DFT results

With DFT (PBE), we obtain for the neutral point defect V_{Ru} in MgRuSn4 (space group I4/mcm) (simulation box of 24 atoms) a DOS within ~0.4 eV of EF of 0.373 states/eV per atom.